Fe$_4$Co$_8$Si$_3$Ge [Pm-3m] was studied in PBEsol, where its energy relative to the composition-weighted average of Co$_2$FeSi and Co$_2$FeGe in their Fm-3m forms equals 1.619 meV per atom.